crystal	case	theory	remark	force pulling the departing fragment back (at 9.29 fs) [eV/Å]	force pulling the departing fragment back (at 21.17 fs) [eV/Å]	force pulling the departing fragment back (at 35.74 fs) [eV/Å]	force pulling the departing fragment back (at 63.8 fs) [eV/Å]	force pulling the departing fragment back (at 102.75 fs) [eV/Å]	force pulling the departing fragment back (at 141.75 fs) [eV/Å]
α-phase Al$_{2}$O$_{3}$(0001), bare before modification, O replaced by 2 F, 5.1 per nm²	recoil ejection of AlF from the surface, 7.644 eV recoil of AlF as a whole along the outward surface normal, 2 Al-O and 2 Al-F bonds to the surface, Al 1.15 Å below the highest atom, 1.37 nm² cell, 0 K, single trajectory, departing fragment = kicked atoms plus any ligands still attached, minus any atoms that broke away	r2SCAN molecular dynamics	may be off, as the trajectory didn't conserve energy well	4.49	4.68	3.85	0.34	-1.55	1.06